Calculated properties

At the PBE0 level, Rb$_2$CuAuCl$_2$Br$_4$ (#139) shows a theoretical direct gap E$_g$,dir of 1.794 eV. At the mBJ level, In$_4$Si$_3$GeO$_{14}$ (#166) shows a theoretical direct gap E$_g$,dir of 4.145 eV.